Within PET-MAD-S 1.6 (machine-learned potential), Al27Cu2Ni16 in Cm (middle pair) is found to have a defect pairing energy (negative when pairing is favourable) of 0.036 eV. Ti5MoSe8 in P-1 (close pair) was studied in GFN1-xTB (tight binding) (remark: doubtful: it includes the strain energy of another functional's geometry), where its defect pairing energy (negative when pairing is favourable) equals -0.109 eV. Within DFT-LDA, Si6Ge5S in Cm (close pair) (remark: doubtful: it includes the strain energy of another functional's geometry) is found to have a defect pairing energy (negative when pairing is favourable) of -1.069 eV. Sc11Ti2Cu13O26 in P-1 (close pair) was studied in r2SCAN+D3(BJ)-ATM (remark: doubtful: it includes the strain energy of another functional's geometry), where its defect pairing energy (negative when pairing is favourable) equals -0.589 eV. Within DFT (PBEsol), Bi2Si3O8Br in P1 (far pair) (remark: doubtful: the cells may be in different spin or electronic states, so their differences needn't come from the stated change) is found to have a defect pairing energy (negative when pairing is favourable) of -3.955 eV. Mo15Si2Sb10 in Cm (close pair) was studied in HSE06 hybrid DFT (remark: doubtful: it includes the strain energy of another functional's geometry), where its defect pairing energy (negative when pairing is favourable) equals -0.095 eV. Sr3Ca5LuAs6 in C2/m (far pair) was studied in PET-OMat-S+D3(BJ) (machine-learned potential), where its defect pairing energy (negative when pairing is favourable) equals 0.361 eV. Within r2SCAN meta-GGA, Mg2Zn6S2Te5I in Cm (middle pair) (remark: doubtful: the reference from which the result counts may be unsound) is found to have a defect pairing energy (negative when pairing is favourable) of -0.656 eV. Within DFT (PBEsol), WAu9Sn2 in P1 (close pair) (remark: doubtful: the reference from which the result counts may be unsound) is found to have a defect pairing energy (negative when pairing is favourable) of -1.370 eV. Within r2SCAN+D3(BJ)+SOC, SrMo6PS7 in P1 (middle pair) (remark: doubtful: it includes the strain energy of another functional's geometry) is found to have a defect pairing energy (negative when pairing is favourable) of -0.711 eV. BeSe8 in P1 (middle pair) was studied in rev-vdW-DF2, where its defect pairing energy (negative when pairing is favourable) equals -0.897 eV. In8PCAs6 in Amm2 (middle pair) was studied in HSE06 hybrid DFT (remark: doubtful: it includes the strain energy of another functional's geometry), where its defect pairing energy (negative when pairing is favourable) equals -0.157 eV. Within r2SCAN+SOC, Pt2Au19Cu14 in P1 (close pair) (remark: doubtful: it includes the strain energy of another functional's geometry) is found to have a defect pairing energy (negative when pairing is favourable) of 0.002 eV. Within PET-OMAD-S (machine-learned potential), Sn3InGe11C3 in P1 (close pair) (remark: doubtful: the cells may differ in a second way, such as a distortion that only some of them made, so their differences needn't come from the stated change) is found to have a defect pairing energy (negative when pairing is favourable) of -1.114 eV. Ru5PdGa5Pb in P1 (far pair) was studied in OFR2 (remark: doubtful: it includes the strain energy of another functional's geometry), where its defect pairing energy (negative when pairing is favourable) equals -0.067 eV. Within DFT (PBEsol), Cr9Li2Si16 in P1 (close pair) (remark: doubtful) is found to have a defect pairing energy (negative when pairing is favourable) of 0.441 eV. Within HISS, TiIn7As5Sb3 in Cm (close pair) (remark: doubtful: it includes the strain energy of another functional's geometry) is found to have a defect pairing energy (negative when pairing is favourable) of 0.117 eV. Within r2SCAN meta-GGA, ZrAl8B18 in R-3m (far pair) (remark: doubtful) is found to have a defect pairing energy (negative when pairing is favourable) of -0.143 eV. Within MACE-MPA-0 (machine-learned potential), Ti16Cu2Ag9 in Fmm2 (middle pair) is found to have a defect pairing energy (negative when pairing is favourable) of -0.118 eV. Pb6SbSnS8 in P1 (middle pair) was studied in DFT (PBEsol) (remark: doubtful), where its defect pairing energy (negative when pairing is favourable) equals -0.013 eV. Within HSE03, Sc14Hf14Ir19Pd2 in P-1 (middle pair) (remark: doubtful: it includes the strain energy of another functional's geometry) is found to have a defect pairing energy (negative when pairing is favourable) of 0.063 eV. Mn7FeAl8 in Cmmm (middle pair) was studied in DFT (PBEsol) (remark: doubtful: the cells may differ in a second way, such as a distortion that only some of them made, so their differences needn't come from the stated change), where its defect pairing energy (negative when pairing is favourable) equals 0.104 eV. Within r2SCAN+D3(BJ), Ag4Zn2Sn2S2Te5I in P1 (close pair) (remark: doubtful) is found to have a defect pairing energy (negative when pairing is favourable) of -0.632 eV. Within PET-OMat-S (machine-learned potential), Ba7Tl12Zn2S14 in P1 (far pair) (remark: doubtful: it includes the strain energy of another functional's geometry) is found to have a defect pairing energy (negative when pairing is favourable) of -0.362 eV.